TaV₃Ge₂C₂ in P3m1
functional: DFT-PBEsol
elastic constant C33: 301.2 GPa
elastic constant C44: 162.9 GPa
Poisson's ratio (Hill average): 0.273
longitudinal speed of sound in a polycrystal: 6.378 km/s
transverse speed of sound in a polycrystal: 3.565 km/s
elastic Debye temperature: 513.8 K

isokite (CaMgPO₄F)
functional: DFT-PBEsol
static dielectric constant: 17

MgHgSe₂ in P4̄m2, (001) biaxial strain, ε = +1.2%
functional: DFT-HSE06
volume: 28 Å³ per atom

TaZnAl2 in I-4m2
functional: optPBE-vdW
volume: 16 Å³ per atom